Simulation summary

1. Cl as an interstitial at the interface of SiO2 on Si(001), abrupt model, 1.69×10¹⁴ per cm²: DFT (r2SCAN) (remark: another sort of site lies lower; a nearly equal site gives another shift; includes band bending; an idealized interface; this method failed its lab check) ΔV_dopant (electron energy, SiO2 − Si) 0.71 eV